DFT results

HSE06 hybrid DFT run on cubic AgCoZnGa (F-43m, cubic) (remark: without LO-TO splitting) finished: maximum zone-center phonon frequency (no LO-TO splitting) = 171 cm^-1